compound, symmetry, system, functional, result
In3Ir2Ti3, P-62m, -, GGA-PBEsol, mean density of states in a window of roughly ±0.2 eV centred on EF 0.454 states/eV per atom; Voigt–Reuss–Hill shear modulus 75.16 GPa; polycrystalline Young's modulus (Hill) 193.7 GPa; elastic constant C11 255.6 GPa; elastic constant C12 122.5 GPa; elastic constant C13 88.01 GPa
Hf5TiMo2N8, P2/m, -, PET-OMat-S (machine-learned potential), Voigt–Reuss–Hill shear modulus 110.1 GPa; polycrystalline Young's modulus (Hill) 290.8 GPa; frequency of the highest optical mode at Γ in the computed cell 551.5 cm^-1; ν_VRH 0.320; polycrystalline longitudinal sound velocity 5.978 km/s; transverse sound velocity vt of the polycrystalline aggregate 3.073 km/s
D022 Pt3V, -, "iridium replacing vanadium, 12.5% Ir-doped", r²SCAN, lattice parameter a 3.865 Å; c-axis lattice parameter 7.901 Å; average of the 12 shortest interatomic distances from the doping site 2.776 Å; volumetric strain based on volume per atom 0.160 %
Ga2MgSiAs4, I-42m, "(1 0 0)-oriented surface, t_film = 14.4 Å", MACE-MPA-0 (machine-learned potential), γ_surf 1.0 J m⁻²